cubic SrTiO3 [Pm-3m], La on Ti's site | DD-RSH-CAM (remark: less sure for a partly filled d or f shell; this method missed its lab check) | charge-state transition level (+/-) referenced to the VBM: 1.45 eV | charge-state transition level (+/-) under the CBM: 2.82 eV
nitrogen substituting for oxygen in amorphous indium gallium zinc oxide (In:Ga:Zn = 4:2:3), parent site O, CN = 3: Ga (1.85 Å), Zn (1.87 Å), In (2.14 Å) | hybrid DFT (HSE06) (remark: a learned potential made the glass; not checked against measurements, and a related check on crystals missed; one site in one model) | charge-state transition level (+/-) referenced to the VBM: 1.40 eV
alpha-quartz silica, vacancy-arsenic pair (V_O–As_Si), minimum-energy configuration at every charge state | hybrid DFT (HSE06) (remark: not checked against measurements) | acceptor ionization energy (0/-): 5.32 eV | shift per unit pressure of the (0/-1) defect level measured from the valence band edge, ET − EV: 43 meV/GPa | pressure coefficient of EC − ε(0/-1): 62 meV/GPa
monoclinic HfO2 [P21/c], Ni on Hf's site, in its lowest form at each charge | DFT (r2SCAN) (remark: the spin is unsure; not checked against measurements) | acceptor ionization energy (0/-): 0.31 eV | shift per unit pressure of the (0/-1) defect level measured from the valence band edge, ET − EV: 0 meV/GPa | pressure coefficient of EC − ε(0/-1): 5 meV/GPa
β-silicon nitride [#176], oxygen-aluminum pair (O_i–Al_Si), minimum-energy configuration at every charge state | DFT (r2SCAN) (remark: not checked against measurements) | acceptor ionization energy (0/-): 0.26 eV | shift per unit pressure of the (0/-1) defect level measured from the valence band edge, ET − EV: -2 meV/GPa | pressure coefficient of EC − ε(0/-1): 16 meV/GPa
InGaZnO4 [P2/m], Ir on Ga's site, with its cations ordered, net spin 0 μB at charge +2 and 1 μB at charge +1 | hybrid DFT (HSE06) | charge-state transition level (2+/+) referenced to the VBM: 1.34 eV | charge-state transition level (2+/+) under the CBM: 1.68 eV
an extra Ru atom in organosilicate glass (SiCOH) with one methyl group to each Si, mean over cells' lowest sites | PBEsol on r2SCAN geometries (remark: not checked against measurements; the glass is a bond-switching model) | acceptor ionization energy (0/-): 4.46 eV
substitutional Sn on the S site in freestanding 2H-WS2 monolayer | hybrid DFT (HSE06) (remark: such values missed their lab check) | charge-state transition level (-/2-) referenced to the VBM: 2.63 eV | charge-state transition level (-/2-) under the CBM: -0.27 eV | (-1/-2) charge transition level relative to the vacuum level: -3.48 eV
N-for-O substitution in amorphous In-Zn oxide with 2 In to every 1 Zn, O site, d(In–O) = 2.09, 2.09, 2.12 Å in the defect-free cell | DFT (r2SCAN) (remark: a learned potential made the glass; not checked against measurements, and a related check on crystals missed; one site in one model; includes a lasting rearrangement of the glass) | charge-state transition level (+/-) referenced to the VBM: 0.92 eV
ZB indium phosphide, gallium dopant on a phosphorus site, total magnetic moment 2 μB for q = 0 and 1 μB for q = -1 | HISS (remark: the spin is unsure; this method missed its lab check) | acceptor ionization energy (0/-): 0.95 eV | charge-state transition level (0/-) under the CBM: 0.78 eV
an adatom of K on free-standing monolayer InSe | r2SCAN+rVV10+SOC (remark: a shallow level, mostly set by the cell's size; depends on the cell's size; such values missed their lab check) | charge-state transition level (+/0) referenced to the VBM: 1.71 eV | donor ionization energy (+/0): 0.34 eV | (+1/0) charge transition level relative to the vacuum level: -4.53 eV
diamond cubic Si [Fd-3m], Sc on Si's site, in its lowest form at each charge | DD-r2SCAN | charge-state transition level (+/0) referenced to the VBM: 0.17 eV | shift per unit pressure of the (+1/0) defect level measured from the valence band edge, ET − EV: 49 meV/GPa | pressure coefficient of EC − ε(+1/0): -66 meV/GPa
HZO [#2], fluorine dopant on an oxygen site, ordered alloy, Wyckoff 2i, site environment 1 Hf + 2 Zr + 1 O, d_avg = 2.20 Å | r2SCAN with HSE06 band edges + a polaron self-interaction correction (remark: the host's gap may be too narrow; this method missed its lab check) | charge-state transition level (+/0) referenced to the VBM: 4.88 eV | donor ionization energy (+/0): 0.50 eV
ZrO2 [P42/nmc], P on O's site | hybrid DFT (HSE06) (remark: an unsure finite-size correction; the host's gap may be too narrow; not checked against measurements) | charge-state transition level (7+/+) referenced to the VBM: 3.74 eV | charge-state transition level (7+/+) under the CBM: 2.00 eV
4H-SiC [P63mc], N on C's site next to a vacancy of Si, in its lowest form at each charge | DFT (r2SCAN) (remark: not checked against measurements) | charge-state transition level (-/2-) referenced to the VBM: 1.96 eV | shift per unit pressure of the (-1/-2) defect level measured from the valence band edge, ET − EV: 5 meV/GPa | pressure coefficient of EC − ε(-1/-2): -3 meV/GPa
wurtzite gallium nitride [#186], vacancy-oxygen pair (V_Ga–O_N), minimum-energy configuration at every charge state | hybrid DFT (HSE06) (remark: the spin is unsure; not checked against measurements) | acceptor ionization energy (0/-): 1.45 eV | shift per unit pressure of the (0/-1) defect level measured from the valence band edge, ET − EV: -3 meV/GPa | pressure coefficient of EC − ε(0/-1): 41 meV/GPa
zircon-type hafnium silicate, titanium dopant on a hafnium site | G0W0@r2SCAN + r2SCAN relaxation energies (remark: less sure for a partly filled d or f shell; the host's gap may be too narrow; not converged with the cell's size; not checked against measurements) | acceptor ionization energy (0/-): 4.22 eV
substitutional Al on the W site in freestanding 2H-WSe2 monolayer | r2SCAN+rVV10+SOC (remark: such values missed their lab check) | charge-state transition level (-/2-) referenced to the VBM: 1.56 eV | charge-state transition level (-/2-) under the CBM: -0.15 eV | (-1/-2) charge transition level relative to the vacuum level: -3.53 eV
zinc-blende aluminum arsenide [#216], niobium dopant on an aluminum site | G0W0@r2SCAN + r2SCAN relaxation energies (remark: less sure for a partly filled d or f shell; a charge may not be stable; not converged with the cell's size; not checked against measurements) | charge-state transition level (2+/+) referenced to the VBM: 0.46 eV
Ru atom inserted into amorphous ZrO2, ensemble mean over amorphous models, lowest-energy site in each | DFT (r2SCAN) (remark: not checked against measurements; a learned potential made the glass) | charge-state transition level (4+/3+) referenced to the VBM: 1.36 eV | charge-state transition level (3+/2+) referenced to the VBM: 1.86 eV | charge-state transition level (2+/+) referenced to the VBM: 2.63 eV | charge-state transition level (+/0) referenced to the VBM: 2.84 eV | acceptor ionization energy (0/-): 3.54 eV
zinc-blende SiGe [F-43m], interstitial Mn, an ordered alloy, net spin 5 μB at charge +2 and 4 μB at charge +1 | HISS (remark: this method missed its lab check) | charge-state transition level (2+/+) referenced to the VBM: 0.56 eV | charge-state transition level (2+/+) under the CBM: 0.79 eV
rhombohedral yttrium oxyfluoride, sulfur dopant on an oxygen site | G0W0@r2SCAN + r2SCAN relaxation energies (remark: an unsure finite-size correction; the host's gap may be too narrow; not converged with the cell's size; not checked against measurements) | charge-state transition level (6+/4+) referenced to the VBM: 1.58 eV | charge-state transition level (4+/2+) referenced to the VBM: 1.55 eV
boron nitride [#216], silicon dopant on a nitrogen site | hybrid DFT (HSE06) (remark: the host's gap may be too narrow; not checked against measurements) | acceptor ionization energy (0/-): 2.79 eV | charge-state transition level (0/-) under the CBM: 3.00 eV
hexagonal lanthanum oxide [#164], copper dopant on a lanthanum site, minimum-energy configuration at every charge state | DD-r2SCAN (remark: not checked against measurements) | acceptor ionization energy (0/-): 1.84 eV | shift per unit pressure of the (0/-1) defect level measured from the valence band edge, ET − EV: 7 meV/GPa | pressure coefficient of EC − ε(0/-1): -4 meV/GPa
free-standing 2H-MoS2 monolayer with an adsorbed Ti atom | r2SCAN+rVV10+SOC (remark: such values missed their lab check) | charge-state transition level (2+/+) referenced to the VBM: 0.06 eV | charge-state transition level (2+/+) under the CBM: 1.67 eV | (+2/+1) charge transition level relative to the vacuum level: -6.07 eV | charge-state transition level (+/0) referenced to the VBM: 0.54 eV | donor ionization energy (+/0): 1.19 eV | (+1/0) charge transition level relative to the vacuum level: -5.59 eV
YAG (Y3Al5O12) [Ia-3d], B on Y's site | DD-RSH-CAM (remark: the host's gap may be too wide) | charge-state transition level (4+/3+) referenced to the VBM: 0.32 eV | charge-state transition level (4+/3+) under the CBM: 7.77 eV | charge-state transition level (3+/+) referenced to the VBM: 1.26 eV | charge-state transition level (3+/+) under the CBM: 6.83 eV | charge-state transition level (+/0) referenced to the VBM: 2.49 eV | donor ionization energy (+/0): 5.60 eV
amorphous SiBCN with 8% H and one added Ru atom, ensemble mean over amorphous models, lowest-energy site in each | DD-PBE0 on r2SCAN geometries (remark: not checked against measurements; the glass is a bond-switching model; the guest binds to a flaw of the glass in some cells) | acceptor ionization energy (0/-): 3.07 eV
calcium fluoride [#225], oxygen dopant on a fluorine site, minimum-energy configuration at every charge state | DFT (r2SCAN) (remark: a doubtful state; not checked against measurements) | charge-state transition level (+/0) referenced to the VBM: 0.95 eV | shift per unit pressure of the (+1/0) defect level measured from the valence band edge, ET − EV: -32 meV/GPa | pressure coefficient of EC − ε(+1/0): 99 meV/GPa
a vacancy of Sn beside a vacancy of S in free-standing monolayer 1T-SnS2 | hybrid DFT (HSE06) (remark: one charge is never the lowest in HSE06 (negative U); such values missed their lab check) | charge-state transition level (2+/+) referenced to the VBM: 1.14 eV | charge-state transition level (2+/+) under the CBM: 1.38 eV | (+2/+1) charge transition level relative to the vacuum level: -6.30 eV | charge-state transition level (+/0) referenced to the VBM: 1.06 eV | donor ionization energy (+/0): 1.46 eV | (+1/0) charge transition level relative to the vacuum level: -6.38 eV
boron carbide [#8], tin dopant on a carbon site, 2a site, CN = 6 (B), d_avg = 1.74 Å | DD-RSH-CAM | charge-state transition level (+/0) referenced to the VBM: 0.24 eV | donor ionization energy (+/0): 3.77 eV | charge-state transition level (0/2-) referenced to the VBM: 3.62 eV | charge-state transition level (0/2-) under the CBM: 0.39 eV
MgO [Fm-3m], interstitial Fe | DD-RSH-CAM (remark: a lower state may be missing; less sure for a partly filled d or f shell; the host's gap may be too wide; this method missed its lab check) | charge-state transition level (3+/2+) referenced to the VBM: 2.70 eV | charge-state transition level (3+/2+) under the CBM: 5.83 eV | charge-state transition level (2+/+) referenced to the VBM: 5.62 eV | charge-state transition level (2+/+) under the CBM: 2.91 eV | charge-state transition level (+/0) referenced to the VBM: 7.49 eV | donor ionization energy (+/0): 1.04 eV
nitrogen substituting for oxygen in amorphous indium gallium zinc oxide (In:Ga:Zn = 2:2:1), O site with Zn–O = 1.91 Å and In–O = 2.14, 2.18, 2.25 Å before defect formation | DFT (r2SCAN) (remark: a learned potential made the glass; not checked against measurements, and a related check on crystals missed; one site in one model) | charge-state transition level (+/-) referenced to the VBM: 0.95 eV